We ran DFT (r2SCAN) on MgBeSi$_2$P$_4$ (space group I$\bar{4}$, tetragonal) and found that its net moment is 0.00 μB/atom.
When monoclinic AlNbO$_4$ is calculated with hybrid DFT (HSE06), the theoretical least direct gap is 5.37 eV.
When Y$_3$Ag (space group Pnma, orthorhombic) is calculated with DFT (r2SCAN), the density is 5.34 g/cm³, the energy above competing phases is 33 meV/atom, the cohesive energy is 3.94 eV/atom and the states at Fermi level is 0.64 per eV per atom.
We ran DFT (r2SCAN) on PbMgGa$_2$N$_4$ (space group I$\bar{4}$2m, tetragonal) and found that its volume is 13.1 Å³/atom.